DFT (r2SCAN) gives a random zinc-blende Cd0.75Zn0.25Te alloy a mean Bader charge of Cd of 0.61 e, a mean Bader charge of Zn of 0.62 e and a mean Bader charge of Te of -0.62 e.
DFT (LDA) gives wurtzite GaN with 4.17% B on the cation sublattice ((0001) film at +3% biaxial strain, one quasi-random Ga46B2N48 cell, lowest unconstrained path found for polarization reversal in 48 formula units) (remark: not checked against measurements) a ferroelectric switching barrier of 100.6 meV per formula unit.
B2GP-PLYP-D3(BJ)//ωB97X-D3(BJ) predicts that the gas-phase dissociative electron attachment e⁻ + GaH2(NEt2) → GaH(NEt2) + H⁻ (remark: not checked against measurements) has an Eth (thermochemical, 0 K) of 2.90 eV.
transition-state theory on r2SCAN+rVV10 predicts that the reaction SiMe3(NHSiMe3) → C6H18NSi2* + H* (by C-H scission; SiMe3(NHSiMe3) = hexamethyldisilazane) on bare Mo(110) (1.12 nm² cell, gas at 10 Pa) (remark: this method missed its lab check on sticking probabilities; with estimated vibrations) has an Arrhenius parameter Ea for the rate constant from the adsorbed state at 250 °C of 0.37 eV, a log10 of the frequency factor for reaction of the adsorbed molecule in s⁻¹ at 250 °C of 13.5, a log10 of the forward rate constant from the adsorbed state (s⁻¹) at 250 °C of 10.0, a common logarithm of the rate coefficient for the reverse process (per second) at 250 °C of -2.3 and a log10 of the reactive sticking coefficient at 250 °C of -0.1.
r2SCAN ΔSCF on r2SCAN+rVV10 geometries predicts that a surface O atom (bonded to 3 Hf, and to Hf of the adsorbate; 1.2 Å below the adsorbate-free surface's top heavy atom) beside the adsorbed product of the step O-H* + Hf(OtBu)4 → O-Hf(OtBu)3* + tBuOH on hydroxyl-covered monoclinic HfO₂(-111) with OH densities of 2.3 nm⁻² (terminal) and 2.3 nm⁻² (bridging) (coverage 0.76 per nm²) (remark: its lab check passed, but had no case like this; the product may have lower forms) has a BE(O 1s) relative to E_vac of the surface prior to adsorption (single-line experimental calibration) of 535.26 eV, an oxygen 1s core-electron binding energy shift (ΔCEBE) from the same level in the substrate of 0.05 eV, an O 1s BE shift from the substrate line (initial-state part only) of -0.01 eV and a ΔBE_final(O 1s) vs. substrate peak of 0.06 eV.
ωB97M-V//ωB97X-D3(BJ) predicts that gaseous TiI2⁻ (quartet, anion of: titanium diiodide) (remark: a ground state's spin is unsure) has an E_elec(S = 1/2) − E_elec(S = 3/2) of 0.09 eV.
transition-state theory on rev-vdW-DF2//r2SCAN+rVV10 gives the etch step (*CH2)(*O)2SiF + H2O(g) → (*O)2SiF(OH) + *CH3 (H2O breaking the Si-C back bond; CH2 in place of one of the site's O neighbours) on α-cristobalite SiO2(101) with 4.9 single silanols per nm² (1.63 nm² cell) (remark: r2SCAN+rVV10 missed its lab check on barriers) a log10(rate/s⁻¹) per free site, from the gas at 1 Torr and 25 °C of -29.5, a log10(rate/s⁻¹) per free site, from the gas at 1 Torr and 250 °C of -16.0, a log10(rate/s⁻¹) per free site, from the gas at 1 Torr and 600 °C of -8.8, a log10 of the rate coefficient in s⁻¹ for crossing the activation barrier from the adsorbed state, 25 °C of -27.0, a log10 of the rate coefficient in s⁻¹ for crossing the activation barrier from the adsorbed state, 250 °C of -10.2 and a log10 of the rate coefficient in s⁻¹ for crossing the activation barrier from the adsorbed state, 600 °C of -1.2.
PBEsol on r2SCAN+rVV10 geometries gives oxygen-deficient Nd-doped rutile TiO₂ (2 Ti-site Nd and 1 O vacancy in 16 f.u.) (lowest arrangement found, stress-free, space group P1, the ideal rutile cell's axes a ≤ b) (remark: this method missed its lab check; the rutile cell is partly reconstructed; the rutile cell can't hold a distortion that may lower it) an electronic contribution to the permittivity along a of 6.09, a clamped-ion permittivity along the b axis of 6.16 and an ε∞ along c of 6.99.
PBEsol ΔSCF on HSE06 geometries gives an O atom (bonded to 3 Al at 1.76 to 1.89 Å; 4.9 Å into the amorphous Al2O3 from the interface) in a stack of Al2O3 on Ge(001) (remark: atoms' shifts narrowly missed their lab check; one small model of the interface) an O 1s core-level shift with respect to the mean binding energy in the a-Al₂O₃ interior of 0.09 eV, a ΔEB(O 1s, initial state) relative to the amorphous Al₂O₃ interior mean of 0.05 eV and a final-state (relaxation) component of the O 1s chemical shift referenced to the mean peak position inside the amorphous Al₂O₃ of 0.04 eV.
transition-state theory on r2SCAN+rVV10 gives the reaction Si-C + H2O → Si-OH + H-C of one molecule with one Si-C bond in a-SiOCN containing 11 at.% H (Si₄₀O₄₀N₁₈C₁₀H₁₄ cell) (at one 1.88 Å bond picked as typical, with the attacked Si bonded to 2 O, 1 N and 1 C, and the leaving C to 4 Si at angles of 105°, 111° and 122° to the bond) (remark: not checked against measurements; the glass is a bond-switching model; no tunnelling or back reaction) a log10 of the pre-exponential factor in s⁻¹ at 900 °C, including the zero-point contribution of 12.4.
hybrid DFT (HSE06) gives oxygen vacancy near the a-ZrO₂/a-Al₂O₃ interface (0.5 Å into the amorphous Al2O3 from interface 2, at a site bonded to 2 Al + 1 Zr) (remark: one site in one model; a nearby site is lower; a lower state of another sort isn't counted; a lower structure may be missing; this method missed its lab check; includes rebonding) an energy of the vertical +1 → +2 charge transition level measured from the valence band edge of amorphous ZrO₂ of 1.59 eV, a lattice relaxation energy following the vertical +1 → +2 transition of 1.37 eV and a configuration coordinate displacement ΔQ for the +2/+1 transition of 11.9 amu^½ Å.
ωB97X-D3(BJ) predicts that gaseous MoCpH (name: (cyclopentadienyl)hydridomolybdenum) (remark: a ground state's spin is unsure) has a zero-point energy correction of 2.412 eV.
rev-vdW-DF2 gives the reaction Rh(CH3C(O)CHC(CH2)O)(acac)* → Rh(acac)* + CH3C(O)CHC(CH2)O* on Rh(211) (acac: acetylacetonate) (remark: this method missed its lab check) an activation barrier relative to the adsorbed reactant of 0.90 eV.
transition-state theory on RPBE//r2SCAN+rVV10 predicts that the reaction H* + H* → H2(g) (recombinative desorption) at facing atoms of two dimer rows (Ge-H and Ge-H) on H-covered Si(001)-2×1 (2.36 nm² cell) (remark: r2SCAN+rVV10 missed its lab check on barriers; the path was followed in a higher electronic state) has a log k (base 10, s⁻¹), 400 °C of 0.6, a log k (base 10, s⁻¹), 600 °C of 3.6, a log k (base 10, s⁻¹), 800 °C of 5.4 and a log k (base 10, s⁻¹), 1000 °C of 6.7.
CCSD(T)//ωB97X-D3(BJ) predicts that dissociative electron ionisation of an isolated InHBr₂ molecule into InHBr⁺, atomic bromine and 2 outgoing electrons (remark: not checked against measurements) has an Eth (thermochemical, 0 K) of 10.65 eV.
DFT (PBEsol) predicts that BaZrO₃ with the perovskite structure ((001) film at +2% biaxial strain, space group Fmmm, pseudocubic axes a ≤ b) (remark: the same calculation in r2SCAN+rVV10 missed its lab check; its symmetry isn't settled; r2SCAN+rVV10 missed a lab check of how strain shifts anatase's soft mode) has a soft-mode frequency ωs in the a direction of 87 cm^-1, a polar soft-mode frequency ωSM along b of 75 cm^-1, a soft TO mode frequency for E ∥ c of 98 cm^-1, a fractional soft-mode contribution to ε_ion along a of 0.76, a ratio of the soft-mode dielectric strength to the ionic permittivity along b of 0.83 and a Δε_soft/ε_ion along c of 0.53.
scalar-relativistic r2SCAN gives an isolated neutral Xe–Ta atom pair (lowest electronic state found, relative to the separate atoms) (remark: not checked against measurements; lacks spin-orbit coupling, which matters here) a pair potential V(r) at r = 1.2 Å of 139.7 eV, a pair potential V(r) at r = 1.3 Å of 95.86 eV, a pair potential V(r) at r = 1.4 Å of 66.02 eV, a pair potential V(r) at r = 1.5 Å of 45.36 eV, a pair potential V(r) at r = 1.6 Å of 31.19 eV and a pair potential V(r) at r = 1.8 Å of 14.73 eV.
ωB97X-D3(BJ) predicts that the reactant complex of the gas-phase protolysis AlH(CH3)2 + HCOOH → Al(HCOO)(CH3)2 + H2 (singlet) has an interatomic distance R(Al-H) for the bond cleaved during the reaction of 1.67 Å, a Mayer bond order (MBO) of the Al–H bond cleaved during the reaction of 0.71, an interatomic distance R(H-O) for the bond cleaved during the reaction of 1.04 Å, a Mayer bond order (MBO) of the H–O bond cleaved during the reaction of 0.75, an Al–O distance (bond formed in the reaction) of 1.96 Å and a Mayer bond index of the Al-O bond that the reaction creates of 0.50.
r2SCAN-D4//ωB97X-D3(BJ) predicts that dissociative electron attachment to gas-phase RuCl₃(OH) producing RuCl₃⁻ and OH (remark: not checked against measurements) has an Eth (thermochemical, 0 K) of -0.73 eV.
DFT (LDA) predicts that wurtzite Al0.67Sc0.33N with B on 2.08% of the cation sites (stress-free, one quasi-random Al31Sc16BN48 cell) has a static dielectric constant perpendicular to c at fixed strain of 9.95 and a static relative permittivity εr along c at constant strain of 14.60.
DFT (r2SCAN) predicts that oxygen vacancy near the a-SiO₂/a-InGaZnO₄ interface (1.6 Å into the amorphous SiO2 from interface 1, at a site bonded to 2 Si + 1 Zn) (remark: one site in one model; a nearby site is lower; a lower state of another sort isn't counted; the same calculation in HSE06 missed its lab check) has an effective electron correlation energy, U_eff, of the defect in charge state +1 of -3.36 eV.
hybrid DFT (HSE06) predicts that C on S's site next to interstitial H in 2H-WS2 (space group P63/mmc) (2H polytype, at the measured lattice, charge -1, C3v symmetry, local vibrational mode: the 2nd highest of 4, a bend or wag of H across its bond to C, 2-fold degenerate) has a harmonic frequency of 889 cm^-1.
LAK on r2SCAN geometries gives an H atom (neighbours Zn at 1.73 Å (which has 4 O), Zn at 1.76 Å (4 O), In at 2.35 Å (5 O); nearest O at 2.26 and 2.33 Å) with the most spin in its sphere at interstitial H (charge 0; as H on metal; nearest metals Zn at 1.7 Å, Zn at 1.8 Å, In at 2.4 Å, Zn at 2.5 Å and In at 3.2 Å) in InGaZnO₄ with an amorphous structure (remark: a learned potential made the glass; this form is never the stable one in HSE06) a local s spin magnetization inside the PAW sphere of 0.184 electrons.
LAK on r2SCAN geometries gives an O atom (bonded to 2 In and 2 Zn; 3.93 Å from the defect) at interstitial H (charge +1; as a hydroxyl; nearest metals Ga at 2.4 Å, Zn at 2.5 Å, Ga at 3.2 Å, In at 3.3 Å and In at 3.6 Å) in amorphous In-Ga-Zn oxide (In:Ga:Zn = 1:1:2) (remark: such values missed their lab check; a learned potential made the glass) a C_Q(¹⁷O) of 3.16 MHz.